Within vdW-DF-C09, the (100) surface of Sc4TiO4Se4 (C2/m) (19.7 Å film) (remark: doubtful) is found to have an electron work function of 3.96 eV.
Within DFT (r2SCAN), a (100)-cut slab of Zn₂InAl₂ (slab thickness of about 10 Å, indexed in the ordered cell, In atoms nearest the surface replaced with Mg) is found to have an electron work function of 4.40 eV.
A (100) slab of TiMo₂Al₂ (No. 127) (6.7-Å-thick slab) was studied in rev-vdW-DF2, where its electron work function equals 4.39 eV.
Within optPBE-vdW, a (001)-cut slab of CaRuO₃ (about 8 Å thick, with sulfur in place of the outermost oxygen) is found to have an electron work function of 4.80 eV.
Within DFT (LDA), a (100) slab of WTiSi₂ (No. 31) (6.0-Å-thick slab) is found to have an electron work function of 4.50 eV.
A (110)-cut slab of Nb₄W₃Mo₄ (slab thickness of about 9 Å, indexed in the ordered cell, W atoms nearest the surface replaced with Ta) was studied in HSEsol, where its electron work function equals 4.33 eV.
A (10-10) slab of LaY₂In₆ (No. 191) (7.4-Å-thick slab) was studied in hybrid DFT (HSE06), where its electron work function equals 4.14 eV.
A (10-10)-cut slab of YNb₂B₆ (~14 Å slab cut parallel to the {11-20} planes of the hexagonal parent structure) was studied in HISS, where its electron work function equals 5.30 eV.
A (100) film of Zr3Ga3Al (about 10 Å thick (on the ordered crystal's own axes)) was studied in vdW-DF2, where its electron work function equals 4.05 eV.
Within DFT (r2SCAN), the (110) surface of Sc2IrAg (Fm-3m) (9.3 Å film) is found to have an electron work function of 3.78 eV.
The P_Te defect in a sheet of InGeTe₃ (4.17% P doping) was studied in DFT (r2SCAN), where its electron work function equals 5.55 eV.
The (100) surface of CoNi (Pnma) (8.5 Å film) was studied in HSE03, where its electron work function equals 4.44 eV.
Within DFT-PBEsol, the (11-20) surface of ZrTi2Pt3Si3 (P3m1) (4.2 Å film) is found to have an electron work function of 3.88 eV.
A (100) slab of BaPtNiAl₅ (No. 44) (6.2-Å-thick slab) was studied in WC, where its electron work function equals 3.36 eV.
The (10-11) surface of Ta3C2 (R-3c) (4.5 Å film) was studied in MS-B86bl, where its electron work function equals 3.56 eV.
Within HSE12, a (10-10)-cut slab of Y₃PtZn₃Si₂ (slab thickness of about 12 Å, indexed in the ordered cell, Y atoms nearest the surface replaced with Lu) is found to have an electron work function of 3.21 eV.
A (100) slab of Pt₂Ni₅Ga₂ (No. 12) (10.5-Å-thick slab) was studied in hybrid DFT (HSE06), where its electron work function equals 4.55 eV.
Within PBEsol+SOC, a (100) slab of NpFe₂Si₂ (No. 139) (3.9-Å-thick slab) (remark: doubtful) is found to have an electron work function of 4.42 eV.
The (110) surface of HfPdCuGa (F-43m) (8.8 Å film) was studied in hybrid DFT (HSE06), where its electron work function equals 4.25 eV.
Within DFT (r2SCAN), a (001) slab of NiSbTe (No. 198) (9.4-Å-thick slab) is found to have an electron work function of 4.53 eV.
Within DFT (r2SCAN), a (10-10) slab of Ti₆ZnTe₂ (No. 189) (6.1-Å-thick slab) is found to have an electron work function of 3.61 eV.
Within hybrid DFT (HSE06), a (11-20)-cut slab of CaCu₂Al (about 10 Å thick, with tin in place of the outermost aluminum) is found to have an electron work function of 3.98 eV.
Within HSEsol+SOC, the (010) surface of BaCu2Si (Pmmn) (13.1 Å film) is found to have an electron work function of 2.92 eV.
Within OFR2, a (001) slab of LaIrAl₂ (No. 63) (11.0-Å-thick slab) is found to have an electron work function of 3.78 eV.
A (010) slab of BaIn₂Ga (No. 38) (12.6-Å-thick slab) was studied in HSEsol, where its electron work function equals 3.43 eV.
Within r2SCAN+SOC, a (100) slab of AgPSe (No. 62) (6.1-Å-thick slab) is found to have an electron work function of 4.59 eV.
Within HSEsol, the (100) surface of MgMo2Si2 (P4/mbm) (6.6 Å film) is found to have an electron work function of 4.24 eV.
A (001) slab of SrAgCrTe₃ (No. 11) (9.4-Å-thick slab) was studied in HSEsol, where its electron work function equals 5.48 eV.
A (010)-cut slab of Ca₂PdAu (slab thickness of about 9 Å, indexed in the ordered cell, Au atoms nearest the surface replaced with Pt) was studied in HISS+SOC, where its electron work function equals 3.05 eV.
A (110) slab of Pd₇Al₃ (No. 12) (11.6-Å-thick slab) was studied in r2SCAN+D3(BJ), where its electron work function equals 4.58 eV.
Within hybrid DFT (HSE06), the (001) surface of Ra2AuO3 (Immm) (6.7 Å film) is found to have an electron work function of 1.37 eV.
A (001) slab of Pd₈AuIn₂ (No. 12) (12.1-Å-thick slab) was studied in DFT-PBEsol, where its electron work function equals 4.50 eV.